First-principles data

Compound, System, Theory, Remark, Magnesium 2p3/2 ionisation energy referred to the adsorbate-free surface's vacuum level after calibration against a single measured line [eV]
bare MgO(100), "surface Mg atom (bonded to 5 O, and to Cl of the adsorbate; 0.1 Å above the adsorbate-free surface's top heavy atom; one of 2 alike) beside intact adsorbed SiH2Cl2, coverage 0.71 per nm²", r²SCAN ΔSCF on r²SCAN+rVV10 geometries, "its lab check passed, but had no case like this; its calibration, in a metal, may not carry over; a bond of the surface opens", 53.87